Mn_6/ML-MoSe₂ (ML = monolayer), unreacted with the surface; PBEsol (remark: the same calculation in r2SCAN+rVV10 missed its lab check; its magnetic state differs between methods; the flat form isn't level); total energy difference, heaped or upright configuration minus flat-lying configuration -1.14 eV
amorphous In-Ga-Zn oxide (In:Ga:Zn = 1:3:2), O atom (of a hydroxyl; neighbours Ga at 1.91 Å (which has 4 O), Zn at 2.02 Å (4 O), In at 2.53 Å (5 O); H at 0.975 Å; 0.98 Å from the defect) at interstitial H (charge +1; as a hydroxyl; nearest metals Ga at 2.4 Å, Zn at 2.5 Å, Ga at 2.9 Å, In at 3.0 Å and In at 3.0 Å); LAK with a full core hole on r²SCAN geometries (remark: such values missed their lab check; a learned potential made the glass); E_onset(with defect) − E_onset(without defect) for the same atom's O K-edge absorption 2.47 eV; O K-edge XAS centroid shift vs. the same atom in the defect-free structure 0.81 eV
the reaction CCHCHCHCC* → CCHCHCHC* + C* on Si-terminated TiSi(210) (axes b < c < a); r²SCAN+rVV10//rev-vdW-DF2 (remark: not checked against measurements; the surface itself rearranges); Δ_rE for separately adsorbed species 0.77 eV
Si(OH)₂F–OSiH₃ + H2O (aqueous Si–O cleavage, SiO₂ cluster model), no further explicit waters, etchant at 1 mol/L, associative path; ωB97M-V/SMD//B3LYP-D4 (remark: this method missed its lab check); Gibbs free energy of association of the separated reactants into the reactant complex at 25 °C 5.4 kJ mol⁻¹; ΔG‡(TS1) vs. separated reactants (Si–O formation, 25 °C) 38.9 kJ mol⁻¹; Gibbs free energy of the intermediate (adduct) relative to the separated reactants at 25 °C 37.4 kJ mol⁻¹; G_rel of transition state 2 (H transfer and Si–O bond rupture, 25 °C, zero at the isolated reactants) 125.7 kJ mol⁻¹; G_rel of the product complex (25 °C, reference: infinitely separated reactants) 25.9 kJ mol⁻¹
a single Fe adatom at a B step (with a triangular microfacet) of Cu(111); transition-state theory on RPBE with r²SCAN+rVV10's prefactor (remark: the same calculation in r2SCAN+rVV10 missed its lab check on barriers; only a scale, as the barrier is under 3 kT); per-path rate constant for adatom hopping on the terrace at 25 °C 4.2e+11 s⁻¹; per-path rate constant for adatom hopping on the terrace at 100 °C 5.8e+11 s⁻¹; per-path rate constant for adatom hopping on the terrace at 250 °C 8.4e+11 s⁻¹; per-path rate constant for adatom hopping on the terrace at 400 °C 1e+12 s⁻¹
ZrO₂:Nd (Pca2₁, 6.25% cation-site substitution, 1.56% of O sites vacant for charge balance), clamped to the polar phase's (001) plane at -2% biaxial strain, in its own lowest orientation, one quasi-random Zr30Nd2O63 cell; PBEsol (remark: not checked against measurements); pseudocubic short-axis length 4.972 angstrom; second-longest pseudocubic lattice parameter 5.173 angstrom; maximum pseudocubic lattice parameter 5.302 angstrom
complexation equilibrium [Cu(H₂O)₄]⁺ + C₅H₁₀NO₂S⁻ ⇄ [Cu(C₅H₁₀NO₂S)(H₂O)₂] + 2 H₂O in water, ligand, in any protonation state: L-methioninate; PBE0-D3(BJ)/SMD//B3LYP-D4 with no outer waters (remark: the same calculation in ωB97M-V/SMD missed its lab check; the method's mean absolute error on like measurements is 10.0 log units); log₁₀ K_bind (25 °C) 15.7
α-cristobalite SiO₂(101) with OSi(CH3)3 and OH surface densities of 2.4 and 2.4 nm⁻², respectively, band of the symmetric C-H stretch of CH3 bonded to Si (5 modes per cell) at the reacting site after the step O-H* + SiMe3(NMe2) → O-SiMe3* + HNMe2, 1.6 nm² cell; rev-vdW-DF2 (remark: one of several forms of this termination; the product may have lower forms); avg. bond length (stretching bonds) 1.103 angstrom